First-principles data

r²SCAN+rVV10 run on Hf(NEtMe)4 adsorbed on hydroxylated hexagonal La2O3(0001), with 10.0 OH per nm², intact molecule, surface coverage 0.83 nm^-2 (remark: one of several forms of this termination; the surface is metastable, as it has a lower form; a bond of the surface opens) finished: deformation energy of the surface = 0.74 eV, deformation energy of the adsorbate = 0.98 eV, interaction energy of the deformed adsorbate and surface = -3.53 eV, nonlocal dispersion term of the adsorption energy = -0.94 eV
HSE06-D3//r²SCAN+rVV10 run on AlMe2Cl adsorbed on bare Si(100), with buckled dimers (p(2×2)), coverage 0.85 per nm², reacted: split into AlCH3Cl (on Si) and CH3 (on Si), 1 Al-C bond opened (remark: the same calculation in r2SCAN+rVV10 missed its lab check; counts from the monomer, though the vapour can be largely dimers; other products may be lower) finished: reactive adsorption energy from the gas (negative if exothermic) = -2.88 eV
PBEsol ΔSCF on r²SCAN+rVV10 geometries run on bare InP(110), surface In atom (bonded to 3 P, and to Cl of the adsorbate; 0.4 Å below the adsorbate-free surface's top heavy atom; one of 2 alike) beside intact adsorbed HfCl4, coverage 0.68 per nm² (remark: its lab check passed, but had no case like this) finished: core-level In 3d5/2 binding-energy shift (relative to the substrate's own line) = 0.04 eV
DFT (PBEsol) run on 2H-tungsten(IV) selenide, complex of a tantalum dopant on a tungsten site and a nitrogen dopant on a selenium site, 2H polytype, at the measured lattice, charge -1, Cs symmetry, local vibrational mode: the highest of 4 finished: harmonic wavenumber = 593 cm-1
PBE0-D3(BJ)//ωB97X-D3(BJ) run on electron-impact fragmentation of SnH₂I₂ gas into the cation SnH₂I⁺ and the atomic anion I⁻ (remark: not checked against measurements) finished: thermochemical threshold energy at 0 K = 7.25 eV
B2GP-PLYP-D3(BJ)//ωB97X-D3(BJ) run on gaseous MgCl(NEt2), name: chloro(diethylamido)magnesium (remark: not checked against measurements) finished: vertical ionization energy = 7.67 eV, adiabatic ionization energy = 7.41 eV, adiabatic electron affinity = 0.55 eV, anion vertical detachment energy = 1.50 eV
RPBE//r²SCAN+rVV10 run on clean β2(2×4) reconstruction of GaAs(001), reaction AsH3(g) → AsH2* + H* (dissociative adsorption) at the two atoms of one dimer (bare As and bare As), top dimer, 2.55 nm² surface cell (remark: r2SCAN+rVV10 missed its lab check on barriers; a higher saddle may lie on the way) finished: transition-state energy (relative to the separated reactants) = 1.88 eV, reverse barrier = 0.38 eV
HSE06 ΔSCF on r²SCAN+rVV10 geometries run on SiO₂(101) (α-cristobalite, single SiOH: 4.9 nm⁻²), F atom (in F2Si; bonded to Si; one of 2 alike) of reacted SiF2 (turned into F2HOSi (with OH from the slab, on Si)), adsorption density 0.61 nm⁻² (remark: its lab check passed, but had no case like this; other products may be lower) finished: core-level F 1s binding energy (from the vacuum level of the adsorbate-free surface, calibrated to one measured line) = 692.38 eV
HSE06-D3(BJ)//r²SCAN+rVV10 run on wurtzite CoO(0001) with 5.7 bridging OH per nm² (a model of cobalt's native oxide), 1.40 nm² cell finished: highest occupied level of the slab (relative to vacuum) = -5.26 eV, lowest unoccupied level of the slab (relative to vacuum) = -2.65 eV
hybrid DFT (HSE06) run on interstitial O in amorphous Ga2O3, at a site where it rests at charge 0 as a peroxide ion, with O bonded to Ga at 1.89 Å, Ga at 2.02 Å, and O bonded to Ga at 1.88 Å, Ga at 2.05 Å, Fermi level at the conduction band minimum, against ½O2 (remark: a learned potential made the glass; not checked against measurements, and a related check on crystals missed; a single hole may be bound too weakly; one site in one model) finished: formation energy (charge -1) = 0.38 eV
r²SCAN-D4//ωB97X-D3(BJ) run on gas-phase dissociative ionization e⁻ + AuMe(CO) → Au(CO) + CH3⁺ + 2 e⁻ (remark: not checked against measurements) finished: thermochemical threshold energy at 0 K = 13.46 eV
r²SCAN+rVV10 run on vitreous Y₂Si₂O₇, reaction Si-O + H2O → Si-OH + H-O of one molecule with one Si-O bond, one representative site: d(Si–O) = 1.64 Å, attacked Si neighbors 4 O, leaving O neighbors 1 Si + 2 Y, ∠Si–O–X = 97°, 124° from this bond (remark: this method missed its lab check on reaction energies; a learned potential made the glass; other bonds change too; the search is unsure in glasses with a metal) finished: reaction energy (from the free gas and the empty glass, negative if favourable) = 0.35 eV
RPBE + transition-state theory with r²SCAN vibrations run on AuAl (No. 11), exact stoichiometry, axes chosen so that β = 92° (remark: the same calculation in r2SCAN missed its lab check on diffusion in compounds; a lower path may exist) finished: Arrhenius activation energy at 300 °C of the net-transport (not tracer) diffusivity of Au (across (100)) = 1.76 eV, log10 of the net-transport (not tracer) diffusivity of Au in cm²/s at 100 °C (across (100)) = -24.4, log10 of the net-transport (not tracer) diffusivity of Au in cm²/s at 300 °C (across (100)) = -16.2, log10 of the net-transport (not tracer) diffusivity of Au in cm²/s at 400 °C (across (100)) = -13.9
rev-vdW-DF2 run on HF_ads on molybdenum (111) finished: shortest bond from adsorbate F to surface Mo = 2.40 Å, F-H bond length within the adsorbate = 0.99 Å
ωB97M-V//ωB97X-D3(BJ) run on gaseous GaHEt2, name: diethylhydridogallium (remark: not checked against measurements; the ion is at best metastable) finished: adiabatic electron affinity = -0.01 eV, anion vertical detachment energy = 0.71 eV
RPBE//rev-vdW-DF2 run on Br loss from SiH₂Br₂* to give SiH₂Br* and Br* on the Si-terminated (101̄1) facet of hexagonal-phase MoSi₂ (remark: the saddle is mainly another motion than the bond's breaking; further bonds break past the saddle; the reactant is unbound in this method, so this means little) finished: activation barrier from the adsorbed reactant = 0.28 eV